DFT results

Calculations on a copper interstitial defect next to hafnium-site magnesium (Cu_i–Mg_Hf) in monoclinic hafnia (P21/c) (charge 0, spin 1/2, about C1 symmetry, nucleus: Cu with 4 O at 1.90 to 1.95 Å, 1 Mg at 2.46 Å and 1 Hf at 2.65 Å, part of the defect and with the most spin) with PBEsol on HSE06 geometries (remark: transition-metal guests' couplings missed their lab check; much of the isotropic part may be the PAW potential's error; the orbital term is left out, and may be large) yield a ⁶³Cu isotropic hyperfine constant of -227 MHz.